DFT results

| crystal | symmetry | theory | bare plasma frequency ωpl [eV] | Fermi-surface rms average of vF [×10⁵ m/s] | ρλ [×10⁻¹⁶ Ω m²] | minimum plasma energy ħω_p [eV] | Drude plasma energy (maximum over directions) [eV] | ρλ product along the best axis [×10⁻¹⁶ Ω m²] |
|---|---|---|---|---|---|---|---|---|
| Zr₂Ni₂Cu | Immm | r2SCAN | 4.07 | 3.68 | 11.7 | 3.12 | 5.30 | 7.42 |
| LaZn₃Ge | Cmcm | r2SCAN | 4.55 | 7.23 | 17.7 | 4.21 | 4.73 | 15.6 |
| Ag₃FePd₃O₈ | C2/m | r2SCAN+U | 0.77 | 1.05 | 96.0 | 0.27 | 0.96 | 62.5 |
| Zr₄PdAs | P4/mcc | r2SCAN | 2.83 | 2.66 | 18.3 | 2.63 | 3.19 | 17.4 |